First-principles data

Formula  Symmetry  System  Theory  Remark  Result
monoclinic ordered In₀.₅Ga₀.₅Se  Cm  two-dimensional crystal, N = 2 layers  HSE06@PBE  -  calculated smallest direct gap 1.876 eV
GaS  R-3m  As substituting for S, under +2.4% of biaxial strain in the (0001) plane, 1 in 32  vdW-DF-cx  doubtful: it includes the strain energy of another functional's geometry  substitution energy 1.78 eV
Ba2NaAgCu2O4  P-1  neutral Cu vacancy (8-fold site), 30-atom cell, from the pure elements  PBE  -  defect formation energy 1.17 eV
rhombohedral Ag(0001) surface  R-3m  14.0 Å slab  SCC-DFTB (tight binding)  -  density of states within about 0.2 eV of the Fermi level 0.357 states/eV per atom
hexagonal AlMg₆Sn  P-6m2  -  PBE  -  energy of formation -0.05 eV per atom
tetragonal Ga₂Zr₃  P4/mbm  -  PET-OMAD-S (machine-learned potential)  -  energy of formation -0.59 eV per atom
monoclinic CGeSi₈Sn₆  Cm  -  PET-MAD-S 1.6 (machine-learned potential)  doubtful: the cell and its end members may not have kept one structure  energy of mixing from Si4GeSn3 and Si4CSn3 in the Pm structure 57.51 meV/atom
zinc-blende AlP  F-43m  (110) surface, 9.7 Å film  PBE  -  ionization potential 5.72 eV
cubic BaNbO₆SrTi  F-43m  -  MACE-MPA-0 (machine-learned potential)  -  shear modulus (Hill average) 88.98 GPa; Young's modulus (Hill average) 225.7 GPa; highest zone-centre vibration of the computed cell 666.7 cm⁻¹; energy of mixing from Sr2TiNbO6 and Ba2TiNbO6 in the I4/m structure 8.345 meV/atom; Poisson's ratio (Hill average) 0.268; longitudinal speed of sound in a polycrystal 7.000 km/s
GeSiTi  -  (010)-oriented film, approximately 9 Å thick, indexed in the ordered unit cell, with Pd on the outermost Ge sites  PBE  -  work function 4.28 eV
rhombohedral CdIrO₆Sr₃  R-3c  Fe_Ir defect, on 1 of 4 sublattice sites  r2SCAN  doubtful: it includes the strain energy of another functional's geometry  substitution energy -1.57 eV
monoclinic Co₆Pd  C2/m  -  MACE-MPA-0 (machine-learned potential)  without LO-TO splitting  top optical phonon 227 cm⁻¹